Calculated properties

## Fe2Ac2O3Se2 [I4/mmm]
r2SCAN results
mass density: 7.76 g/cm^3
decomposition energy (negative if stable): 26 meV atom⁻¹
cohesive energy of the solid: 5.59 eV per atom

## Ru2Fe3Na5O10 [C2/m]
r2SCAN results
mass density: 5.06 g/cm^3
decomposition energy (negative if stable): 44 meV atom⁻¹
cohesive energy of the solid: 4.60 eV per atom
density of states at the Fermi level: 0.16 per eV per atom

## Ag2CdGeS4 [Pmn21]
r2SCAN results
mass density: 4.78 g/cm^3
decomposition energy (negative if stable): -10 meV atom⁻¹
cohesive energy of the solid: 3.26 eV per atom
experimental value: density = 4.8334 g/cm³ (orthorhombic, Pmn2_1, X-ray density)

## Pt2WV [I-4m2], without spin polarization
r2SCAN results
mass density: 17.60 g/cm^3
cohesive energy of the solid: 6.25 eV per atom
density of states at the Fermi level: 1.18 per eV per atom

## Pd2Mn [Pnma]
r2SCAN results
mass density: 9.95 g/cm^3
decomposition energy (negative if stable): 43 meV atom⁻¹
cohesive energy of the solid: 4.22 eV per atom
density of states at the Fermi level: 0.28 per eV per atom

## In2CuKSe4 [Cc]
r2SCAN results
mass density: 4.68 g/cm^3
decomposition energy (negative if stable): 52 meV atom⁻¹
cohesive energy of the solid: 3.24 eV per atom

## stannite copper cobalt germanium sulfide
PBE results
mass density: 4.36 g/cm^3
decomposition energy (negative if stable): 60 meV atom⁻¹
cohesive energy of the solid: 3.83 eV per atom
experimental value: density = 4.36 g/cm³ (tetragonal, from X-ray lattice parameters)

## MgV2O6 (magnesium metavanadate) [C2/m]
PBE results
mass density: 2.71 g/cm^3
decomposition energy (negative if stable): -12 meV atom⁻¹
cohesive energy of the solid: 5.92 eV per atom

## ThNi5 [P6/mmm]
r2SCAN results
mass density: 10.60 g/cm^3
decomposition energy (negative if stable): -56 meV atom⁻¹
cohesive energy of the solid: 5.23 eV per atom
density of states at the Fermi level: 0.78 per eV per atom

## diaspore (AlO(OH)) [Pnma]
r²SCAN+rVV10 results
mass density: 3.41 g/cm^3
decomposition energy (negative if stable): -23 meV atom⁻¹
cohesive energy of the solid: 5.49 eV per atom
experimental value: density = 3.44 g/cm³ (diaspore, printed as specific gravity)

## Ru7Zr4Ge6 [Im-3m]
r2SCAN results
mass density: 9.30 g/cm^3
decomposition energy (negative if stable): -9 meV atom⁻¹
cohesive energy of the solid: 5.98 eV per atom
density of states at the Fermi level: 0.24 per eV per atom

## RbTaF6 [R-3]
r2SCAN results
mass density: 4.86 g/cm^3
cohesive energy of the solid: 5.27 eV per atom

## KSeO3 [P321]
r2SCAN results
mass density: 2.77 g/cm^3
decomposition energy (negative if stable): 126 meV atom⁻¹
cohesive energy of the solid: 3.55 eV per atom

## UIrSi [Pnma]
r2SCAN results
mass density: 14.00 g/cm^3
cohesive energy of the solid: 6.59 eV per atom
density of states at the Fermi level: 0.69 per eV per atom

## Ruddlesden-Popper Mn2K3F7
r²SCAN+U results
mass density: 3.17 g/cm^3
decomposition energy (negative if stable): 0 meV atom⁻¹

## Hf2NiTe2 [P63/mmc]
r²SCAN+rVV10 results
mass density: 9.13 g/cm^3
decomposition energy (negative if stable): 347 meV atom⁻¹
cohesive energy of the solid: 5.10 eV per atom
density of states at the Fermi level: 0.33 per eV per atom